DFT results

When WIn2B2 in Imm2, orthorhombic (+3.38% [100]/[010] shear strain) is calculated with GGA-PBEsol, the DOS within ~0.2 eV of E_F is 0.330 states/eV per atom, the E(ε) − E(0) is 3.024 meV atom⁻¹ and the shear stress is 1.828 GPa.